Computed values

ordered Ba0.25Sr0.375Ca0.375 [R32, no. 155] | r2SCAN | cell volume per atom 55.6 Å^3/atom
VRh6Sn [P4/mmm] | r2SCAN | interband contribution to ε2 at 3 eV 18 | interband contribution to ε2 at 5 eV 6.1